Computed values

Formula	Symmetry	Functional	Remark	Result
Pb3Zr2TiO9	Pm	LDA	doubtful: it includes the strain energy of another functional's geometry	formation enthalpy -2.7 eV/atom
GeSi5	Pm	optB88-vdW	-	theoretical VBM–CBM gap 0.5 eV